DFT results

MoNa₂O₄ (space group Cmcm), element: Na, temperature: 600, vacancies: 2 by PET-MAD, by classical dynamics (remark: an upper limit) => log₁₀ of the sodium self-diffusion coefficient (or its upper limit) from molecular dynamics with a universal machine-learning potential at 600 K with 2% of Na sites vacant -7.76 cm²/s, log σ_ion (or upper bound) for Na from uMLIP MD at T = 600 K and 2% Na-site vacancy concentration -3.01 S/cm